{"compound": "K2NaSbSeS3", "space_group": "Cm", "method": "r²SCAN", "r2SCAN-calculated ε_inf": 4.14}
{"compound": "CdGe6Te7", "space_group": "R3", "method": "HSE06", "computed bandgap energy [eV]": 0.5}
{"compound": "shandite-type Co3InSnS2", "method": "strained cells' stresses (r2SCAN)", "longitudinal modulus C_L as entered in AMSET [GPa]": 210}
{"compound": "Sr2Fe2O5", "space_group": "Ima2", "method": "r2SCAN+U", "density [g/cm³]": 4.98, "E_compound − E_competing phases [meV atom⁻¹]": -17}
{"compound": "Y5Zr6NbN12", "space_group": "P4/mmm", "system": "(110) facet", "method": "PBEsol", "surface energy per unit area [J m-2]": 1.2}
{"compound": "As3Se2", "space_group": "R-3m", "method": "r2SCAN+rVV10", "compression modulus [GPa]": 42}
{"compound": "Mg2Fe3Si3N8", "space_group": "P-4", "method": "r²SCAN", "density [g/cm³]": 4.01, "E_compound − E_competing phases [meV atom⁻¹]": 83, "cohesive energy [eV/atom]": 5.20, "electronic density of states at the Fermi level N(E_F) [per eV per atom]": 0.46}
{"compound": "IrTa3O9", "space_group": "P63", "method": "r2SCANh", "computed minimum vertical gap between the valence and conduction bands [eV]": 2.86, "computed E_g^SOC [eV]": 2.53, "density [g/cm³]": 9.79, "E_compound − E_competing phases [meV atom⁻¹]": 48}
{"compound": "BaPt5Si", "space_group": "P4/mmm", "method": "PBEsol", "ΔE_f [eV/atom]": -0.4}
{"compound": "ordered Mg0.5Cd0.5Te2", "space_group": "R-3", "system": "temperature: 900, bands: hse06, carriers: electrons, doping: 19", "method": "phonons at Γ and the response to a field (r2SCAN+rVV10)", "AMSET input static dielectric constant ε_0": 16.5, "effective polar-optical-phonon (POP) energy [meV]": 17}
{"compound": "Sn2OIF", "space_group": "Cccm", "method": "MS2", "net magnetization [Bohr magnetons per atom]": 0.0}
{"compound": "TiTaO3N", "space_group": "P21", "method": "r2SCANh", "net magnetization [Bohr magnetons per atom]": 0.0}
{"compound": "CoAsTe", "space_group": "P213", "method": "HSE06", "computed bandgap energy [eV]": 1.0}
{"compound": "Ta3Ru2", "space_group": "P4/nmm", "method": "r²SCAN", "shear modulus μ [GPa]": 75, "Young's modulus E [GPa]": 204}
{"compound": "MgSi5C5", "space_group": "P3m1", "method": "HSE06 with spin-orbit coupling where it matters, at 300 K", "valence-band DOS effective mass m_d* from HSE06 [m₀]": 2.19}
{"compound": "Sr2NiH4", "space_group": "Pnma", "method": "r²SCAN", "shear modulus μ [GPa]": 33, "Young's modulus E [GPa]": 80}